Computed values

cobalt titanium rhodium selenide CoTiRhSe₄ (Cm), (010) facet, film thickness 5.2 Å | r2SCAN | nearest-neighbor distance averaged over all atoms 2.402 angstrom | film thickness (nucleus to nucleus) 4.353 angstrom | shortest interatomic distance 2.337 angstrom
Zr-Ti-Co-Pd compound ZrTiCoPd, (110)-oriented film, thickness: approx. 8 Å, indexing: ordered cell, substitution: Ni for outermost Co | HSE06 | calculated Eg 0.00 eV
Mo₂S₂SeTe, freestanding sheet | PBEsol (remark: doubtful) | EA 3.72 eV
Ru-Au-Al compound Ru₄AuAl₅ (P4/mmm) | PET-OMat-S (machine-learned potential) | atomic volume 14.1 A^3/atom
chalcopyrite CdSnAs2 (I-42d), Ag substituting for Sn, 1 in 8 | mBEEF (remark: doubtful: it includes the strain energy of another functional's geometry) | substitution energy 2.11 eV
cobalt nickel telluride CoNi₂Te₂ (Ibam), (010) facet, film thickness 10.4 Å | HSE06 | calculated Eg 0.00 eV
Ag7Cu (Cmmm), (100) surface, 11.7 Å film | PBEsol | D(E) averaged from about 0.2 eV below to about 0.2 eV above EF 0.276 states/eV per atom
Y-Pt-Pd-In compound YPtPdIn (F4̄3m) | PBEsol | incompressibility 130 GPa
ordered ZnS₀.₅Se₀.₅ (Cm), Te_S defect (site 1 of 3), sublattice concentration 1/9 | r2SCAN+SOC (remark: doubtful: it includes the strain energy of another functional's geometry) | substitution energy 1.06 eV
zirconium indium nitride Zr₂InN (Cmcm), (001) facet, film thickness 9.2 Å | r2SCAN | D(E) averaged from about 0.2 eV below to about 0.2 eV above EF 0.527 states/eV per atom
Pt-Au-In compound PtAu₃In₂ (C2/m), neutral V_Au defect (12-fold site), 36-site supercell | HSE06 | D(E) averaged from about 0.4 eV below to about 0.4 eV above EF 0.279 states/eV per atom
iron platinum nitride Fe₃PtN (R3̄m), C_N defect, sublattice concentration 1/7 | HISS | net μ_spin per cell 65.58 Bohr magnetons | maximum atom-resolved spin moment 3.207 Bohr magnetons
Ta-Mo compound Ta₃Mo₄ (R3̄m) | EAM (force field) | shear modulus (VRH average) 94.74 GPa | E_VRH 249.6 GPa | elastic tensor component C11 361.9 GPa | elastic tensor component C12 168.7 GPa | elastic tensor component C13 158.5 GPa | elastic tensor component C33 357.9 GPa
Ge₃La₈Se₅ (R3̄m), P_Se defect (site 1 of 3), sublattice concentration 1/10 | HSE06 | D(E) averaged from about 0.4 eV below to about 0.4 eV above EF 0.214 states/eV per atom
ordered Hf₀.₅Ti₀.₅Te₂ (P2/m) | rVV10 | lowest optical phonon frequency at Γ (imaginary shown as negative) 59.19 cm^-1
Hf2Ga5 (P4/mbm) | OFR2 | calculated Eg 0.00 eV
Ge₃SiSn₂ (I4̄m2), neutral Ge_Sn defect, 30-atom host supercell, chemical potentials taken from the elemental phases | PBEsol | defect formation energy -0.06 eV
zirconium telluride Zr₅Te₆ (P3̄m1), Lu_Zr defect (site 1 of 4), sublattice concentration 1/15 | GAM | D(E) averaged from about 0.4 eV below to about 0.4 eV above EF 0.619 states/eV per atom
NaGaBr₄ (sodium tetrabromogallate) (Pnma), Se_Br defect (site 1 of 3), sublattice concentration 1/16 | B3LYP | calculated largest eigenvalue gap in the neighborhood of the Fermi level 2.173 eV | calculated gap between the highest occupied and lowest unoccupied levels 1.969 eV | net μ_spin per cell 1 Bohr magnetons | maximum atom-resolved spin moment 0.548 Bohr magnetons
ordered CdS₀.₅Se₀.₅ (P1̄), neutral V_S defect (site 1 of 2), 36-atom host supercell, chemical potentials taken from the elemental phases | PBEsol (remark: doubtful) | defect formation energy 1.72 eV
InAl3BAs5 (R3m), (11-20) surface, 7.9 Å film | HISS | calculated direct gap Eg,dir 2.016 eV
tin platinum selenide Sn₂PtSe₆ (C2/m), Cl_Se defect (next to 1 Pt and 2 Sn), sublattice concentration 1/18 | MS1 (remark: doubtful: it includes the strain energy of another functional's geometry) | substitution energy 0.14 eV
Sn4Ge5Si7 (Cm) | PBEsol | D(E) averaged from about 0.4 eV below to about 0.4 eV above EF 0.087 states/eV per atom
Nb-Ni compound NbNi₂ (Fd3̄m) | v2-sregTM | D(E) averaged from about 0.4 eV below to about 0.4 eV above EF 1.442 states/eV per atom